Formula; Method; Remark; Shortest Al–W bond length between adsorbate and surface [Å]; Shortest H–W bond length between adsorbate and surface [Å]; Longest Al-H bond length in the adsorbate [Å]
AlH₂ on W(110); rev-vdW-DF2; some starts fell apart, so it may be short-lived; 2.62; 1.82; 1.79